DFT results

CoMgSb (F-43m) was studied in DFT-r2SCAN, where its E_form equals -0.11 eV atom⁻¹.

tetragonal AgAlSiSe4 (I-4) was studied in DD-RSH-CAM, where its calculated Eg equals 3.33 eV.

Within TM, SrAu2AgZn2 (C2/m) is found to have a density of states N(E) averaged over approximately EF ± 0.4 eV of 0.375 states/eV per atom.

cubic Ag7Sn (Fm-3m) (+1.5% biaxial (111) strain at constant perpendicular cell length) was studied in DFT-r2SCAN, where its minimum optical phonon frequency ω_min at the Γ point (imaginary modes negative) equals 57.01 cm⁻¹.

tetragonal TaNbMo2 (P4/mmm) was studied in DFT-PBEsol (remark: without LO-TO splitting), where its highest optical phonon frequency at Γ equals 260 cm⁻¹.

triclinic Sn4Ge2Si3C3 (P1) was studied in optB86b-vdW (remark: doubtful: it includes the strain energy of another functional's geometry), where its E_form equals 0.64 eV atom⁻¹.

Within Stillinger-Weber (force field), monoclinic Cd2HgSTe2 (Cm) is found to have a volume per atom of 30.6 Å^3/atom.

rock-salt calcium oxide (-1% biaxial strain parallel to (110)) was studied in HSE06+BSE, where its binding energy of the first direct exciton equals 0.469 eV, its photon energy of the first optically allowed exciton resonance equals 5.103 eV and its n(589 nm) with excitonic effects equals 2.024. In experiments on unstrained CaO (cubic, Fm-3m), the refractive index is 1.837 (293 K).

Within evGW@r²SCAN, Al4PAs3 (Pmm2) (-4.5% uniaxial strain along [001], other dimensions held) is found to have a calculated min. direct gap of 1.925 eV.

Within DFT-r2SCAN, triclinic KVOBr3Cl (P1) (+1.5% biaxial (001) strain at constant perpendicular cell length) (remark: without LO-TO splitting) is found to have a highest optical phonon frequency at Γ of 1023 cm⁻¹.

Within DFT-r2SCAN, rhombohedral GaAl6P4As3 (R3m) (+1% biaxial strain parallel to (11-20)) is found to have a minimum optical phonon frequency ω_min at the Γ point (imaginary modes negative) of 47.45 cm⁻¹.

Within DFT-r2SCAN, Cu2Au (Immm) (on the lattice of Pd2Au) is found to have a density of states N(E) averaged over approximately EF ± 0.2 eV of 0.297 states/eV per atom, a ⟨vF⟩ of 9.977 10⁵ m/s, an intraband plasma frequency ωp (isotropic average) of 7.562 eV and an orientationally averaged ρλ figure of merit of 9.599 10⁻¹⁶ Ω m².

Within PET-OMAD-S (machine-learned potential), cubic HfPdCuIn (F-43m) (remark: without LO-TO splitting) is found to have a highest optical phonon frequency at Γ of 160 cm⁻¹.

Rb2MgGeTe4 (I-42m) (-0.8% biaxial strain in the (100) plane) was studied in DFT-r2SCAN (remark: doubtful), where its static dielectric constant equals 8.5.

monoclinic Y2C3N6 (C2/m) was studied in DD-RSH-CAM+SOC, where its calculated min. direct gap equals 4.792 eV.

Within DFT-HSE06, rhombohedral CsKBr2 (R-3m) (pressure: 2 GPa) is found to have a calculated Eg of 5.72 eV.